Computed values

oxygen-deficient Al-doped rutile TiO<sub>2</sub> (2 Ti-site Al and 1 O vacancy in 16 f.u.), one special quasirandom structure, stress-free, monoclinic Cm, axes of the ideal rutile cell ordered a ≤ b by PBEsol (remark: not checked against measurements; undoped rutile TiO2 comes out much too soft; includes local shifts around the defects) => average polar displacement of Ti along a 0.008 Å, site-averaged Ti polar displacement δ<sub>b</sub> 0.008 Å, avg. Ti polar shift ∥ c 0.020 Å
perovskite SrTiO3 with 1 Mg for Ti and 2 Nb for Ti in 4 formula units, lowest arrangement found, stress-free, space group P1, pseudocubic axes a ≤ b ≤ c by PBEsol (remark: not checked against measurements; functionals disagree on how polar it is; omits the quantum motion that keeps real SrTiO3 non-polar; includes local shifts around the defects) => average polar displacement of Ti along a 0.025 Å, site-averaged Ti polar displacement δ<sub>b</sub> 0.077 Å, avg. Ti polar shift ∥ c 0.089 Å
oxygen-deficient Al-doped rutile TiO<sub>2</sub> (2 Ti-site Al and 1 O vacancy in 8 f.u.), one special quasirandom structure, stress-free, monoclinic Cm, axes of the ideal rutile cell ordered a ≤ b by PBEsol (remark: not checked against measurements; undoped rutile TiO2 comes out much too soft; includes local shifts around the defects) => average polar displacement of Ti along a 0.074 Å, site-averaged Ti polar displacement δ<sub>b</sub> 0.074 Å, avg. Ti polar shift ∥ c 0.008 Å, ionic polarisation using formal charges 9.2 μC/cm2
SrTiO<sub>3</sub> perovskite (2 Nb_Ti + 1 Sr vacancy per 8 f.u.), most stable configuration found, fully relaxed, P2 symmetry, pseudocubic a ≤ b ≤ c by PBEsol (remark: not checked against measurements; omits the quantum motion that keeps real SrTiO3 non-polar; includes local shifts around the defects) => average polar displacement of Ti along a 0.000 Å, site-averaged Ti polar displacement δ<sub>b</sub> 0.000 Å, avg. Ti polar shift ∥ c 0.107 Å